Calculated properties

RPBE predicts that hcp-Ru STGB (10-13)[1-210] with F solute (one solute per 0.67 nm² of boundary area) (remark: the same calculation in r2SCAN missed its lab check) has a segregation energy from a substitutional site in bulk Ru (negative if bound) (most stable site) of -1.46 eV.